Computed values

Calculations on an O atom (bonded to 1 In and 3 Zn; 3.06 Å from the defect) at interstitial H (charge +1; as a hydroxyl; nearest metals Zn at 2.4 Å, Zn at 2.4 Å, Zn at 2.6 Å, Zn at 2.7 Å and Zn at 2.7 Å) in amorphous In-Zn mixed oxide with a molar In-to-Zn ratio of 1:5 with HSE06 on r2SCAN geometries (remark: such values missed their lab check; a learned potential made the glass) yield a ¹⁷O quadrupole coupling constant (C_Q) of 1.94 MHz. With LAK on r2SCAN geometries, we obtain for an O atom (bonded to 1 In, 1 Ga and 1 Zn at 1.82 to 2.16 Å) in a-InGaZnO (In:Ga:Zn = 2:2:1) (quenched sample no. 1, free of defects) (remark: such values missed their lab check; a learned potential made the glass) a ¹⁷O quadrupole coupling constant (C_Q) of 3.96 MHz. With r2SCAN, we obtain for an O atom (bonded to 4 In; 3.68 Å from the defect) at an O vacancy (charge 0; the missing O was bonded to 3 In and 1 Ga; nearest metals In at 1.8 Å, Ga at 1.9 Å, In at 2.6 Å, In at 3.4 Å and In at 3.6 Å) in a-InGaZnO (In:Ga:Zn = 2:1:1) (remark: such values missed their lab check; a learned potential made the glass) a ¹⁷O quadrupole coupling constant (C_Q) of -1.51 MHz and an asymmetry parameter of the nuclear quadrupole interaction of 0.62. With r2SCAN, we obtain for an O atom (bonded to 4 Zn at 1.87 to 2.26 Å) in amorphous In-Zn mixed oxide with a molar In-to-Zn ratio of 1:3 (quenched sample no. 3, free of defects) (remark: such values missed their lab check; a learned potential made the glass) a ¹⁷O quadrupole coupling constant (C_Q) of 1.79 MHz and an asymmetry parameter of the nuclear quadrupole interaction of 0.54. With HSE06 on r2SCAN geometries, we obtain for an O atom (bonded to 1 In, 1 Ga and 1 Zn; 2.42 Å from the defect) at interstitial H (charge +1; as a hydroxyl; nearest metals Ga at 2.6 Å, In at 2.6 Å, Zn at 2.6 Å, Zn at 2.9 Å and Ga at 3.2 Å) in amorphous InGaZnO4 (remark: such values missed their lab check; a learned potential made the glass; includes a lasting rearrangement of the glass) a ¹⁷O quadrupole coupling constant (C_Q) of 5.63 MHz. With HSE06 on r2SCAN geometries, we obtain for an O atom (bonded to 2 In and 2 Zn; 3.25 Å from the defect) at an O vacancy (charge +2; the missing O was bonded to 1 Ga and 3 Zn; nearest metals Ga at 1.8 Å, Zn at 2.0 Å, Zn at 2.2 Å, Zn at 2.7 Å and In at 3.6 Å) in a-InGaZnO (In:Ga:Zn = 2:1:2) (remark: such values missed their lab check; a learned potential made the glass) a ¹⁷O quadrupole coupling constant (C_Q) of -2.33 MHz. Calculations on an O atom (bonded to 2 In and 2 Zn at 1.88 to 2.25 Å) in a-InGaZnO (In:Ga:Zn = 3:1:1) (quenched sample no. 3, free of defects) with r2SCAN with semicore states (remark: such values missed their lab check; a learned potential made the glass) yield a ¹⁷O quadrupole coupling constant (C_Q) of -2.31 MHz. Calculations on an O atom (bonded to 1 In, 1 Ga and 1 Zn; 3.29 Å from the defect) at an O vacancy holding one H (charge -1; as H on metal; the missing O was bonded to 3 In and 1 Ga; nearest metals Ga at 1.6 Å, In at 1.7 Å, In at 2.3 Å, In at 2.5 Å and Ga at 3.7 Å) in a-InGaZnO (In:Ga:Zn = 3:2:1) with LAK on r2SCAN geometries (remark: such values missed their lab check; a learned potential made the glass; it may ionize in a larger cell; metals trap two of the electrons, and in HSE06 such forms are almost never as stable as charge +1) yield a ¹⁷O quadrupole coupling constant (C_Q) of 4.54 MHz. With r2SCAN with semicore states, we obtain for an O atom (bonded to 4 In at 2.15 to 2.33 Å) in In₂O₃ with an amorphous structure (quenched sample no. 4, free of defects) (remark: such values missed their lab check; a learned potential made the glass) a ¹⁷O quadrupole coupling constant (C_Q) of 3.39 MHz. Calculations on an O atom (of a hydroxyl; neighbours Zn at 1.91 Å (which has 5 O), In at 2.10 Å (5 O); H at 0.981 Å; 0.98 Å from the defect) at interstitial H (charge -1; as a hydroxyl; nearest metals Zn at 2.4 Å, In at 2.7 Å, Ga at 2.7 Å, Zn at 2.7 Å and In at 2.8 Å) in amorphous In-Ga-Zn oxide (In:Ga:Zn = 1:3:2) with r2SCAN (remark: such values missed their lab check; a learned potential made the glass; metals trap two of the electrons, and in HSE06 such forms are almost never as stable as charge +1; includes a lasting rearrangement of the glass; the sign means little, as η is near 1) yield a ¹⁷O quadrupole coupling constant (C_Q) of 5.75 MHz and an asymmetry parameter of the nuclear quadrupole interaction of 0.90. With r2SCAN, we obtain for an O atom (bonded to 2 In, 1 Ga and 1 Zn; 2.85 Å from the defect) at interstitial H (charge +1; as a hydroxyl; nearest metals Ga at 2.3 Å, Zn at 2.5 Å, In at 2.6 Å, In at 2.9 Å and Ga at 2.9 Å) in a-InGaZnO (In:Ga:Zn = 1:3:6) (remark: such values missed their lab check; a learned potential made the glass) a ¹⁷O quadrupole coupling constant (C_Q) of 3.33 MHz and an asymmetry parameter of the nuclear quadrupole interaction of 0.29. With r2SCAN, we obtain for an O atom (bonded to 2 In and 2 Ga; 3.28 Å from the defect) at an O vacancy holding one H (charge +1; as H on metal; the missing O was bonded to 1 In and 3 Ga; nearest metals Ga at 2.0 Å, In at 2.3 Å, Ga at 2.4 Å, Ga at 2.9 Å and In at 3.6 Å) in amorphous In-Ga oxide (In:Ga = 1:5) (remark: such values missed their lab check; a learned potential made the glass) a ¹⁷O quadrupole coupling constant (C_Q) of 3.61 MHz and an asymmetry parameter of the nuclear quadrupole interaction of 0.48. Calculations on an O atom (bonded to 1 Ga and 2 Zn; 3.43 Å from the defect) at an O vacancy (charge 0; the missing O was bonded to 1 Ga and 3 Zn; nearest metals Zn at 1.5 Å, Zn at 1.6 Å, Zn at 1.6 Å, Ga at 2.7 Å and In at 3.5 Å) in amorphous In-Ga-Zn oxide (In:Ga:Zn = 1:2:1) with HSE06 on r2SCAN geometries (remark: such values missed their lab check; a learned potential made the glass) yield a ¹⁷O quadrupole coupling constant (C_Q) of 3.56 MHz. With LAK on r2SCAN geometries, we obtain for an O atom (bonded to 2 In and 1 Ga; 2.53 Å from the defect) at an O vacancy holding two H (charge 0; as two H on metals; the missing O was bonded to 1 In and 2 Ga; nearest metals Ga at 1.9 Å, Ga at 2.0 Å, In at 2.3 Å, In at 3.2 Å and Ga at 3.2 Å) in amorphous In-Ga oxide (In:Ga = 3:1) (remark: such values missed their lab check; a learned potential made the glass) a ¹⁷O quadrupole coupling constant (C_Q) of 4.82 MHz. Calculations on an O atom (bonded to 1 Ga and 2 Zn at 1.82 to 2.03 Å) in a-InGaZnO (In:Ga:Zn = 1:1:2) (quenched sample no. 3, free of defects) with HSE06 on r2SCAN geometries (remark: such values missed their lab check; a learned potential made the glass) yield a ¹⁷O quadrupole coupling constant (C_Q) of 5.29 MHz. With HSE06 on r2SCAN geometries, we obtain for an O atom (bonded to 2 Ga and 1 Zn; 3.54 Å from the defect) at interstitial H (charge -1; as a hydroxyl; nearest metals Zn at 2.3 Å, Zn at 2.4 Å, Ga at 2.6 Å, Ga at 2.6 Å and Ga at 2.9 Å) in amorphous Ga-Zn oxide (Ga:Zn = 1:2) (remark: such values missed their lab check; a learned potential made the glass; metals trap two of the electrons, and in HSE06 such forms are almost never as stable as charge +1) a ¹⁷O quadrupole coupling constant (C_Q) of 5.31 MHz. With HSE06 on r2SCAN geometries, we obtain for an O atom (bonded to 2 In and 1 Ga at 1.80 to 2.22 Å) in amorphous In-Ga mixed oxide with a molar In-to-Ga ratio of 1:1 (quenched sample no. 4, free of defects) (remark: such values missed their lab check; a learned potential made the glass) a ¹⁷O quadrupole coupling constant (C_Q) of 4.96 MHz. Calculations on an O atom (bonded to 1 In and 3 Zn; 3.07 Å from the defect) at interstitial H (charge +1; as a hydroxyl; nearest metals Zn at 2.2 Å, Zn at 2.5 Å, In at 2.6 Å, In at 2.7 Å and Ga at 2.9 Å) in a-InGaZnO (In:Ga:Zn = 5:1:6) with LAK on r2SCAN geometries (remark: such values missed their lab check; a learned potential made the glass) yield a ¹⁷O quadrupole coupling constant (C_Q) of 3.02 MHz. Calculations on an O atom (bonded to 4 In; to 3 In without the defect; 3.41 Å from the defect) at an O vacancy holding two H (charge +2; as one H on metal and a hydroxyl; the missing O was bonded to 3 In; nearest metals In at 2.1 Å, In at 2.1 Å, In at 2.3 Å, In at 3.4 Å and In at 3.6 Å) in amorphous In-Zn mixed oxide with a molar In-to-Zn ratio of 5:1 with HSE06 on r2SCAN geometries (remark: such values missed their lab check; a learned potential made the glass; includes a lasting rearrangement of the glass) yield a ¹⁷O quadrupole coupling constant (C_Q) of 4.74 MHz. With LAK on r2SCAN geometries, we obtain for an O atom (bonded to 4 Zn at 1.94 to 2.21 Å) in amorphous Ga-Zn oxide (Ga:Zn = 1:5) (defect-free, quenched sample 2) (remark: such values missed their lab check; a learned potential made the glass) a ¹⁷O quadrupole coupling constant (C_Q) of 2.29 MHz. With LAK on r2SCAN geometries, we obtain for an O atom (bonded to 2 In, 1 Ga and 1 Zn at 1.90 to 2.22 Å) in a-InGaZnO (In:Ga:Zn = 3:1:2) (quenched sample no. 1, free of defects) (remark: such values missed their lab check; a learned potential made the glass) a ¹⁷O quadrupole coupling constant (C_Q) of 1.79 MHz. With HSE06 on r2SCAN geometries, we obtain for an O atom (neighbours Zn at 1.88 Å (which has 4 O), Zn at 1.91 Å (4 O), In at 2.07 Å (5 O); 3.73 Å from the defect) at an O vacancy (charge 0; the missing O was bonded to 3 In; nearest metals In at 2.0 Å, Zn at 2.2 Å, In at 2.4 Å, In at 2.5 Å and In at 2.9 Å) in amorphous In-Ga-Zn oxide (In:Ga:Zn = 5:1:3) (remark: such values missed their lab check; a learned potential made the glass; the structure isn't a minimum in HSE06; it may ionize in a larger cell) a ¹⁷O quadrupole coupling constant (C_Q) of 4.55 MHz and an asymmetry parameter of the nuclear quadrupole interaction of 0.75. Calculations on an O atom (bonded to 3 Ga at 1.81 to 1.96 Å) in Ga₂O₃ with an amorphous structure (quenched sample no. 1, free of defects) with HSE06 on r2SCAN geometries (remark: such values missed their lab check; a learned potential made the glass) yield a ¹⁷O quadrupole coupling constant (C_Q) of 6.26 MHz. With HSE06 on r2SCAN geometries, we obtain for an O atom (bonded to 4 Zn; 3.21 Å from the defect) at an O vacancy holding one H (charge +1; as H on metal; the missing O was bonded to 1 In, 1 Ga and 2 Zn; nearest metals Ga at 1.9 Å, Zn at 2.0 Å, In at 2.5 Å, Zn at 2.6 Å and Zn at 3.3 Å) in amorphous In-Ga-Zn oxide (In:Ga:Zn = 1:1:4) (remark: such values missed their lab check; a learned potential made the glass) a ¹⁷O quadrupole coupling constant (C_Q) of -2.46 MHz.